Calculated properties

Task: estimate the r2SCAN+rVV10 result for a surface Ga atom (bonded to 3 As, and to N of the adsorbate; 0.2 Å below the adsorbate-free surface's top heavy atom; one of 2 alike) beside intact adsorbed Sn(NMe2)4 on bare GaAs (110) substrate (surface coverage 0.74 nm⁻²) (remark: partly dissociated, with a bond stretched by over 18%).
Answer: smallest bonded Ga–As distance 2.43 angstrom, largest bond length d(Ga–As) 2.48 angstrom and d(Ga–N_ads) 2.02 angstrom